Calculated properties

Task: estimate the transition-state theory on rev-vdW-DF2//r2SCAN+rVV10 result for the etch step (*C)3CH + H2O(g) → (*C)2CH(OH) + *CH (H2O breaking the C-C back bond) on diamond(111), with one H on each top C atom (0.88 nm² cell) (remark: r2SCAN+rVV10 missed its lab check on barriers).
Answer: log10 of the reaction rate per free site in s⁻¹ from the gas phase at 1 Torr and 25 °C -101.6, log10 of the reaction rate per free site in s⁻¹ from the gas phase at 1 Torr and 250 °C -56.7, log10 of the reaction rate per free site in s⁻¹ from the gas phase at 1 Torr and 600 °C -32.7 and log10(k/s⁻¹) for barrier crossing from the adsorbed state at 25 °C -95.9

Q: What does HSE06 hybrid DFT give for V_O defect in the interface region of a-HfO2 on a-In2O3 (distance to interface 1 = 0.6 Å, in a-In2O3, nearest neighbors 1 × Hf, 2 × In) (remark: one site in one model; a lower state of another sort isn't counted; a lower structure may be missing; this method missed its lab check)?
A: The spacing of the (q/q−1) and (q+1/q) charge transition levels, U_eff = ε(q/q−1) − ε(q+1/q), at q = +1 is -0.93 eV.

Q: What does PBEsol ΔSCF on r2SCAN+rVV10 geometries give for a surface C atom (bonded to 3 H, and to F of the adsorbate; 3.1 Å above the adsorbate-free surface's top heavy atom) beside reacted XeF2 (split into Xe (with no bond to the surface), CH3F (with CH3 from the slab, with no bond to the surface) and F (on Si)) on Si(111), with one CH3 on each top Si atom (coverage 0.87 per nm²) (remark: its lab check passed, but had no case like this; other products may be lower; less sure, as electrons probably drifted into a level that the hole pulls down)?
A: The C 1s core ionization energy (relative to the vacuum level of the surface with no adsorbate, calibrated using one experimental peak) is 291.93 eV.

Q: What does r2SCAN meta-GGA give for Mn substituting for Al at the Σ5 (210)[001] symmetric tilt grain boundary in CsCl-type RuAl (substituting on the most open Al site, one solute atom per 1.19 nm²) (remark: not checked against measurements)?
A: The segregation energy relative to a substitutional site in bulk RuAl (negative = favorable segregation) is -0.06 eV.

Q: What does HSE06 hybrid DFT give for S on Ge's site next to a vacancy of Ge in diamond-cubic Ge (space group Fd-3m) (at the measured lattice, charge +1, spin 1/2, about Cs symmetry, nucleus: Ge with 3 Ge at 2.47 to 2.54 Å, 3.52 Å from the atom with the most spin, mean of 2 alike) (remark: probably depends on the cell's size; sensitive to the k-mesh; the isotropic part lacks core polarization)?
A: The isotropic hyperfine coupling A_iso of the ⁷³Ge nucleus is -37.5 MHz and the b(⁷³Ge) (hyperfine tensor with A∥ = a + 2b) is -2.03 MHz.

Q: What does r2SCAN+rVV10//rev-vdW-DF2 give for the reaction Ru(Me-amd)2(CO)2* → Ru(Me-amd)2(CO)* + CO* on Ru(10-15) precovered with 5.9 NH per nm² (1.69 nm² cell, Me-amd: N,N'-dimethylacetamidinate) (remark: the same calculation in rev-vdW-DF2 missed its lab check on clean surfaces' barriers; the layer rearranges into a higher form than its reference, and a lower one may exist; the search may have missed a lower arrangement of the layer; any barrier to entering the layer is left out)?
A: The E_a,app (from the gas-phase reactant) is -3.23 eV.

Q: What does detailed balance with unit sticking on optB88-vdW//rev-vdW-DF2 give for Al(Me-amd)Cl2 adsorbed on Al-terminated Ni2Al3(10-11) (Me-amd: N,N'-dimethylacetamidinate) (remark: the same calculation in rev-vdW-DF2 missed its lab check on binding energies)?
A: The log10 of the rate constant for desorption in s⁻¹ at 200 °C is -8.3, the log10 of the rate constant for desorption in s⁻¹ at 300 °C is -3.0 and the log10 of the rate constant for desorption in s⁻¹ at 400 °C is 0.6.

Task: estimate the PBEsol on HSE06 geometries result for Fe on Ga's site next to Sn on Ga's site in wurtzite GaN (space group P63mc) (charge +1, spin 5/2, about Cs symmetry).
Answer: total spin population on the Fe atoms 3.82 electrons, total spin population on the Ga atoms 0.17 electrons, total spin population on the N atoms 1.00 electrons and total spin population on the Sn atoms 0.01 electrons

Task: estimate the DD-PBE0 result for interstitial H in amorphous In-Ga-Sn-O with an In:Ga:Sn atomic ratio of 4:1:1 (155-atom cell, configuration 2, Fermi energy at the conduction band edge, ½H2 reference) (remark: a learned potential made the glass; the activation energy is too high, to judge by measurements on In-Ga-Zn oxides).
Answer: E_f + E_m (lowest formation energy, long-range migration barrier), q = +1 0.10 eV

Task: estimate the DD-PBE0 on HSE06 geometries result for Al on Si's site next to Be on Si's site in 4H-SiC (space group P63mc) (4H polytype, charge -1, spin 1, on the hexagonal site of Si and the hexagonal site of Si, about C1 symmetry, nucleus: C with 3 Si at 1.86 to 1.87 Å, with the most spin) (remark: the ground state is unsure).
Answer: A_iso(¹³C) 25.9 MHz, ¹³C anisotropic hyperfine parameter b (A∥ = a + 2b) 21.8 MHz and spin density integrated over the atom's Voronoi cell 0.472 electrons

Q: What does r2SCAN-D4/SMD//B3LYP-D4 with 12 explicit outer waters give for the deprotonation of [Al(C10H13N2O8)(H2O)] in water to give [Al(C10H12N2O8)]⁻, H2O and H⁺ (ligand, in any protonation state: ethylenediaminetetraacetate) (remark: the same calculation in ωB97M-V/SMD missed its lab check; the method's mean absolute error on like measurements is 2.6 log units)?
A: The pK_a at 25 °C is 1.9.

Task: estimate the ωB97M-V//ωB97X-D3(BJ) result for the homogeneous gas-phase silylation step MoOF4 + Si2Cl6 → MoO(SiCl3)F3 + SiCl3F.
Answer: Eckart-barrier tunneling enhancement factor at the highest saddle point at 100 °C 1, Eckart-barrier tunneling enhancement factor at the highest saddle point at 200 °C 1, Eckart-barrier tunneling enhancement factor at the highest saddle point at 300 °C 1 and Eckart-barrier tunneling enhancement factor at the highest saddle point at 400 °C 1

Q: What does r2SCAN on r2SCAN+rVV10 geometries give for an O atom (in C8H18HfO2; bonded to C and Hf) of the adsorbed product of the step O-H* + O-Hf(OtBu)3* → (O)2Hf(OtBu)2* + tBuOH (earlier: Hf(OtBu)4 binds at O-H and loses OtBu as tBuOH) on (-111)-oriented monoclinic HfO2 after surface hydroxylation (2.3 × 10¹⁴ terminal and 2.3 × 10¹⁴ bridging OH groups/cm²) (0.76 nm⁻² coverage) (remark: the product may have lower forms)?
A: The initial-state Bader charge of O (no core hole) is -1.22 e, the Q_Bader of O (final state, incl. core-hole charge) is -0.71 e and the gain in QTAIM electron population of the adsorbate due to the core hole (exaggerates the charge transfer) is 0.23.

Q: What does DFT-LDA give for (Zn, Hf) co-doped layered hexagonal AlN with 8.33% Zn and 8.33% Hf on the cation sites, layers held flat (epitaxial constraint: wurtzite-phase (0001), biaxial strain -1%, single quasirandom configuration, Al40Zn4Hf4N48) (remark: not checked against measurements)?
A: The a-axis lattice constant is 3.112 Å and the cell parameter c is 4.529 Å.

Q: What does HSE06 ΔSCF on r2SCAN+rVV10 geometries give for a Cl atom (bonded to Al; accepting an H bond from N) of intact adsorbed AlMe2Cl on amorphous Si3N4 with 4.3 F and 4.3 NH per nm² (coverage 0.86 per nm²) (remark: its lab check passed, but had no case like this; one small patch, and a learned potential made the glass; the surface is metastable, as it has a lower form)?
A: The Cl 2p3/2 core ionization energy (relative to the vacuum level of the surface with no adsorbate, calibrated using one experimental peak) is 203.25 eV.

Q: What does TASK on r2SCAN geometries give for MgZnO2 in space group Pmc2₁ doped to 2.6×10²¹ cm⁻³ with W on the Mg sublattice (12.5% of sites) (non-SOC calculation, ordered alloy host at its undoped r2SCAN lattice constants, periodic neutral impurity array) (remark: not checked against measurements; the host is distorted throughout the cell)?
A: The change in energy with doping of the lowest level split from the top of the valence band, for minority spin is -0.495 eV, the minority-spin spectral weight of the lowest VBM sublevel is 10 %, the ΔE on doping, 2nd-lowest split VBM level (minority spin) is -0.370 eV, the VBM spectral weight in the second lowest of its split levels (minority spin) is 12 %, the minority-spin shift upon doping of the 3rd-lowest valence-band-edge sublevel is 0.034 eV and the spectral weight of the 3rd-lowest sublevel of the split valence band maximum, minority-spin channel is 45 %.

Task: estimate the rev-vdW-DF2 result for Ir(CH2CHCH2)* ⟶ Ir(CH2CHCH)* + H* on a 15.3 nm⁻² Si-precovered, Si-terminated IrSi(011) surface (b < a < c) (supercell area of 1.57 nm²) (remark: the surface itself rearranges; the layer is metastable).
Answer: C-H separation at the saddle point for the dissociating bond 1.84 Å, magnitude of the TS imaginary frequency with the slab atoms held fixed 764 cm⁻¹, transition-state net Bader charge of the adsorbate -2.13 e and ZPE correction to the forward barrier -0.19 eV

Task: estimate the DD-r2SCAN result for substitutional Ag on the Hf site (Ag_Hf) in ordered Hf0.5Zr0.5O2 (space group #7) (spin magnetic moments of 0 and 1 μB in charge states -1 and -2, respectively) (remark: such barriers missed their lab check, and real ones can be far lower).
Answer: height of the crossing point above the initial-state minimum in the configuration coordinate diagram, electron capture at q = -1 1.92 eV and ΔE_b for e⁻ capture (Marcus), initial charge state -1 2.36 eV

Q: What does ωB97X-D3(BJ) give for the reactant-side complex (gas-phase oxidative addition, IrH(PF3)3 + HI → IrH2I(PF3)3) (singlet spin state)?
A: The length of the I–H bond that is cleaved in the reaction is 1.61 Å, the MBO(I–H) for the bond broken during the reaction is 0.95, the Ir–I separation for the bond created by the reaction is 2.70 Å, the Mayer bond order of the new Ir–I bond made by the reaction is 0.43, the Ir–H separation for the bond created by the reaction is 3.44 Å and the Mayer bond order of the new Ir–H bond made by the reaction is 0.00.

Q: What does HSE06 ΔSCF on r2SCAN geometries give for an O atom (neighbours Ga at 1.88 Å (which has 4 O), Ga at 1.90 Å (5 O), In at 2.41 Å (6 O), In at 2.43 Å (5 O); 2.47 Å from the defect) at interstitial H (charge -1; as H on metal; nearest metals In at 1.8 Å, Ga at 1.9 Å, Ga at 2.3 Å, In at 2.6 Å and Ga at 3.7 Å) in amorphous In-Ga-Zn oxide (In:Ga:Zn = 3:2:1) (remark: not checked against measurements; a learned potential made the glass; usually not the lowest form at this charge; includes a lasting rearrangement of the glass; without the cell's charged background, about 0.2 eV higher per unit of positive charge)?
A: The O 1s core-level shift (CLS) from the mean O binding energy in the pristine film is 0.17 eV.

Task: estimate the r2SCAN meta-GGA result for an O atom (bonded to 3 In and 1 Zn; 3.72 Å from the defect) at an O vacancy with one H 2.8 Å away (charge -1; as H on metal; the missing O was bonded to 3 In; the metals nearest to the vacant site are In at 1.5 Å, In at 1.9 Å, In at 2.3 Å, In at 2.8 Å and In at 3.4 Å) in amorphous In-Zn oxide (In:Zn = 5:1) (remark: not checked against measurements; a learned potential made the glass; metals trap two of the electrons, and in HSE06 such forms are almost never as stable as charge +1; without the cell's charged background, about 0.2 eV higher per unit of positive charge; with the core hole its sign may differ).
Answer: ΔE_B(O 1s, initial state) with respect to the pristine-film O average -0.10 eV and initial-state chemical shift of the O 1s XPS binding energy from the same atom's defect-free value 0.18 eV

Q: What does LAK on r2SCAN geometries give for an O atom (bonded to 2 Ga and 1 Zn at 1.83 to 1.89 Å) in In-Ga-Zn oxide (amorphous, 2:1:3 metal atomic ratio) (defect-free, melt-quenched sample 6) (remark: such values missed their lab check; a learned potential made the glass)?
A: The ¹⁷O quadrupolar coupling constant C_Q is 4.82 MHz.

Q: What does PBEsol on HSE06 geometries give for interstitial O (charge 0; 3.4 Å into the amorphous HfO2 from the interface; nearest its centre are O at 0.0 Å, O at 1.4 Å and Hf at 2.2 Å) in a stack of amorphous HfO2 on amorphous SiO2 (remark: atoms' shifts narrowly missed their lab check; one small model of the interface)?
A: The initial-state O 1s BE shift due to the defect for the atom with the higher of 2 distinct values 2.6 Å from its center is 0.10 eV, the defect-induced ΔE_B(O 1s) (initial state, averaged over 2 atoms 2.7 Å from the defect center) is 0.00 eV, the initial-state O 1s BE with the defect minus that without it, for one atom 3.1 Å from the defect center is -0.07 eV, the initial-state Hf 4f BE with the defect minus that without it, for one atom 3.2 Å from the defect center is -0.08 eV, the initial-state Hf 4f BE with the defect minus that without it, for one atom 3.4 Å from the defect center is 0.01 eV and the initial-state O 1s BE with the defect minus that without it, for one atom 3.5 Å from the defect center is -0.03 eV.

Q: What does PBEsol on HSE06 geometries give for a Ge dangling bond (backed by three Ge) (charge 0; spin moment 1 μB; 0.8 Å into the Ge from the interface; nearest its centre are Ge at 0.0 Å, Ge at 2.4 Å and Ge at 2.5 Å) in a stack of GeO2/Ge(001) stack (remark: atoms' shifts narrowly missed their lab check; one small model of the interface)?
A: The initial-state Ge 2p BE with the defect minus that without it, for one atom 0.0 Å from the defect center is 0.06 eV, the initial-state Ge 2p BE with the defect minus that without it, for one atom 2.4 Å from the defect center is -0.01 eV, the defect-induced ΔE_B(Ge 2p) (initial state, averaged over 2 atoms 2.5 Å from the defect center) is -0.01 eV, the initial-state O 1s BE with the defect minus that without it, for one atom 3.2 Å from the defect center is -0.03 eV, the defect-induced ΔE_B(O 1s) (initial state, averaged over 2 atoms 3.5 Å from the defect center) is 0.00 eV and the initial-state O 1s BE with the defect minus that without it, for one atom 3.7 Å from the defect center is -0.01 eV.